Computed values

When monoclinic InAsSe (C2/m) (wavelength: 850, thickness: 600, diameter: 5, bias: 1.2, gap: HSE06, bands: hse06) is calculated with HSE06, with r2SCAN's spin-orbit correction, the calculated absorber energy bandgap (E$_{g}$) in the photodiode is 0.76 eV.
We ran HSE06, with r2SCAN's spin-orbit correction on cubic In$_{2}$HgO$_{4}$ (Fd$\bar{3}$m) (wavelength: 520, thickness: 2000, diameter: 50, bias: 3, gap: HSE06, bands: semilocal, hole mobility: 20) (remark: with an input set by hand) and found that its calculated absorber energy bandgap (E$_{g}$) in the photodiode is 1.55 eV.
We ran HSE06, with r2SCAN's spin-orbit correction on monoclinic ZrAgRbS$_{3}$ (P2$_{1}$/m) and found that its calculated absorber energy bandgap (E$_{g}$) in the photodiode is 1.62 eV.
We ran HSE06, with r2SCAN's spin-orbit correction on Hf3GeO8 (I-42m) and found that its calculated absorber energy bandgap (E$_{g}$) in the photodiode is 6.35 eV.
We ran HSE06, with r2SCAN's spin-orbit correction on tetragonal In$_{3}$ScS$_{6}$ (I4$_{1}$/amd) (wavelength: 580, thickness: 500, diameter: 5, bias: 0, gap: HSE06, bands: semilocal) and found that its calculated absorber energy bandgap (E$_{g}$) in the photodiode is 1.77 eV.
We ran HSE06, without spin-orbit coupling on orthorhombic GaDy$_{3}$O$_{6}$ (Cmc2$_{1}$) (wavelength: 213, thickness: 1200, diameter: 40, bias: 3, gap: HSE06, bands: semilocal, electron mobility: 50, hole mobility: 2) (remark: with an input set by hand; 4f levels left out) and found that its calculated absorber energy bandgap (E$_{g}$) in the photodiode is 5.33 eV.
We ran HSE06, without spin-orbit coupling on orthorhombic MgSiN$_{2}$ (Pna2$_{1}$) (wavelength: 248, thickness: 2000, diameter: 80, bias: 5, gap: HSE06, bands: semilocal, hole mobility: 5) (remark: with an input set by hand) and found that its calculated absorber energy bandgap (E$_{g}$) in the photodiode is 5.53 eV.
When rhombohedral BeZn$_{3}$S$_{4}$ (R3m) is calculated with HSE06, without spin-orbit coupling, the calculated absorber energy bandgap (E$_{g}$) in the photodiode is 3.83 eV.
We ran HSE06, with r2SCAN's spin-orbit correction on orthorhombic NbICl$_{3}$ (Immm) and found that its calculated absorber energy bandgap (E$_{g}$) in the photodiode is 1.98 eV.
When monoclinic GaLaTe$_{2}$ (P2$_{1}$/m) is calculated with HSE06, with r2SCAN's spin-orbit correction, the calculated absorber energy bandgap (E$_{g}$) in the photodiode is 1.45 eV.
We ran HSE06, with r2SCAN's spin-orbit correction on Na2GeS3 (P-1) and found that its calculated absorber energy bandgap (E$_{g}$) in the photodiode is 3.39 eV.
We ran HSE06, with r2SCAN's spin-orbit correction on BaPt(BO3)2 (R-3) and found that its calculated absorber energy bandgap (E$_{g}$) in the photodiode is 3.87 eV.